DFT results

Formula  Symmetry  Method  Calculated energy band gap [eV]
NbBiAs2I2  #44  r2SCAN  0.00